Computed values

Crystal, Symmetry, Case, Method, Remark, Result, experiment
K₃Yb(OH)₆, C2/c, -, r²SCAN, -, crystallographic density Dx 3.30 g/cm3; energy above the lowest-energy combination of other phases 13 meV atom⁻¹; cohesive energy 3.89 eV/atom, -
RbTbS₂(10-14) surface, R-3m, -, r²SCAN, 4f levels left out, valence band maximum below the vacuum level 4.7 eV, -
HfSe₂I₂(001) surface, C2/m, -, r2SCAN+rVV10, -, valence band maximum below the vacuum level 5.9 eV, -
CsAl2SbTe2, P-4m2, -, HSE06+D3, -, theoretical bandgap energy 1.8 eV, -
TiO₂, P2₁/m, -, r²SCAN, -, crystallographic density Dx 3.81 g/cm3; energy above the lowest-energy combination of other phases 94 meV atom⁻¹; cohesive energy 6.69 eV/atom, "TiO2 (phase not stated): cohesive energy = 6.47 eV per atom; TiO2 (rutile, P42/mnm): density = 4.23 g/cm³"
Fe₂PdPt(212) surface, P4/mmm, -, r²SCAN, -, surface energy per unit area 2.0 J/m², -
GaAl7N8, Cm, -, r²SCAN, -, crystallographic density Dx 3.65 g/cm3; energy above the lowest-energy combination of other phases 3 meV atom⁻¹; cohesive energy 5.65 eV/atom, -
KLiMg₁₁O₁₀F₄, P-3m1, -, r²SCAN, -, net magnetization 0.0 μ_B/atom, -
GdCu₃Al₄O₁₂, Im-3, -, r2SCAN+U, -, volume 9 Å³/atom, -
Li₂Zr₅N₆, R-3m, -, r²SCAN, -, volume 11 Å³/atom, -
Mg₅PtV₁₂O₃₆, P-1, -, r²SCAN, -, volume 11 Å³/atom, -
V₂O₅, C2/m, -, r2SCAN+D4, -, crystallographic density Dx 3.41 g/cm3; energy above the lowest-energy combination of other phases 52 meV atom⁻¹, V2O5 (Pmmn): density = 3.36 g/cm³ (293 K)
Cu₁₅TaNb₄S₂₀, P-42m, Zr at the Nb position, "the study of a defect (r2SCAN, against HSE06's band edges)", -, ΔEf of the defect at midgap under optimal growth conditions for its formation 0.67 eV, -
Rh₂TiSn(114) surface, I4/mmm, -, GGA-PBEsol, -, vacuum work function 4.3 eV, -
In₄TeSe₃, P3m1, -, HSE, -, theoretical minimum vertical gap between the valence and conduction bands 0.76 eV; theoretical band gap including spin-orbit coupling 0.68 eV, -
Rb₂BeSiO₄, F-43m, -, r²SCAN, -, B0 109 GPa, -
GaZrSe₃, P-3m1, -, r2SCAN+rVV10, -, G-modulus 23 GPa; Young modulus 56 GPa, -
CsLi₂Bi, R-3m, -, r2SCAN+rVV10, -, G-modulus 12 GPa; Young modulus 28 GPa, -
Y₂Th₃Sn₃, P6₃/mcm, -, r²SCAN, -, ΔEf -0.7 eV/atom, -
FePt₂(101) surface, I4/mmm, -, r²SCAN, -, surface energy per unit area 2.1 J/m², -
BaLaZr₃Os₂SnS, I4/mmm, -, r²SCAN, the magnetic order is undecided, net magnetization 0.0 μ_B/atom, -
AlZr₃Si₂Se₃, Pmmn, -, r²SCAN, -, volume 19 Å³/atom, -
NaTi₅O₄, R3m, -, r2SCAN+rVV10, -, crystallographic density Dx 4.75 g/cm3; energy above the lowest-energy combination of other phases 46 meV atom⁻¹; cohesive energy 6.00 eV/atom; electronic DOS g(EF) 0.34 per eV per atom, -
ZnGa2GeP4, I-4, no spin, r²SCAN, -, volume 20 Å³/atom, -
CuGe₂N₃, Cmc2₁, -, r2SCAN+rVV10, -, G-modulus 87 GPa; Young modulus 226 GPa, -
L10 CuAu(101) surface, -, -, RPBE, -, E_ads of COOH (RPBE) 0.24 eV; E_ads of HCOO (RPBE) -0.39 eV; DFT-RPBE adsorption energy of COOH relative to that of HCOO 0.63 eV, -
Cs₂GaAlTe₄, C2/c, -, r2SCAN+rVV10, -, G-modulus 9 GPa; Young modulus 24 GPa, -
Pt3InGa5, Imm2, -, r²SCAN, -, ΔEf -0.6 eV/atom, -
NiRhAl₂(111) surface, Fm-3m, non-spin-polarized, r2SCAN+rVV10, -, surface energy per unit area 2.2 J/m², -
Be3SiPS2Br3, I212121, -, HSE, -, theoretical bandgap energy 3.9 eV, -
Mn15Si17O48, P1, -, r2SCAN+U, -, ΔEf -2.7 eV/atom, -
MgGa3OS4Cl, P-3m1, (0001) surface, r2SCAN+rVV10, about 3.6 eV less on a face of like energy, semi-local DFT ionization potential (IP) 8.63 eV; electron affinity (semilocal DFT) 6.96 eV, -